Calculated properties

- monoclinic Au6In2Bi [C2/m, #12]: DFT-r2SCAN mean distance from the Bi site to its 10 nearest neighbours 3.019 Å